According to PBE0, Ag5FCl4 (space group I4/mmm) (biaxial ε_∥ = +2.4%, (001) plane) has a computed lowest direct band-gap energy E_dir of 3.467 eV. At the r2SCAN level, Au5InF8 (space group C2/m) shows a computed lowest direct band-gap energy E_dir of 0.810 eV. According to QSGW, ZnAl2O4 (space group P-42m) has a computed lowest direct band-gap energy E_dir of 7.331 eV. According to GW (G₀W₀@HSE06), C4H4Cl2 (space group P-1) (P = 3 GPa) has a computed lowest direct band-gap energy E_dir of 4.955 eV.